First-principles data

* orthorhombic Ga2AlSb3 (space group Imm2), (100) facet, slab thickness = 8.8 Å: DFT-PBE E_vac − E_CBM 3.9 eV
* monoclinic SnGeBi4Te8 (space group C2/m), atomically thin sheet, layer number N = 1: DFT (LDA) calculated minimum direct band gap 0.961 eV
* orthorhombic Ag3In4 (space group Amm2): DFT (LDA) E_f 0.0 eV per atom
* Mg4S3Te (space group Amm2): DFT (LDA) conduction-band effective mass 0.22 m₀
* rhombohedral ZrTaC2 (space group R-3m), P replacing C, 1-in-14 replacement: DFT-PBEsol density of states within about 0.4 eV of the Fermi energy 0.290 states/eV per atom
* Ti2SnO6 (space group C222): DFT-r2SCAN (remark: doubtful) reciprocal of the direction-averaged inverse hole effective mass 2.748 m₀
* aluminium nitride, (10-10) facet, slab thickness = 8.1 Å: PBE0@PBE calculated minimum direct band gap 4.539 eV; vs lab value: bulk AlN (2H, P63mc): band gap 6.2 eV (direct)
* orthorhombic SbTe2I (space group Pmma), (001) facet, slab thickness = 11.3 Å: DFT-r2SCAN (remark: doubtful: it includes the strain energy of another functional's geometry) E_surf 0.1 J m⁻²
* CoPdSi2 (space group P21), (100) surface, 13.9 Å film: DFT-r2SCAN (remark: doubtful: it includes the strain energy of another functional's geometry) E_surf 1.0 J m⁻²
* cubic rhenium ditelluride (space group Pa-3), (110) facet, slab thickness = 6.9 Å: DFT-PBEsol work function 4.5 eV
* rhombohedral cadmium metastannate, (0001) facet, slab thickness = 5.0 Å: DFT-PBEsol ionization potential (IP) 6.1 eV
* GeSb2Te4 (space group R3m), sheet, 1 layer: DFT (LDA) (remark: doubtful) ionization potential (IP) 5.3 eV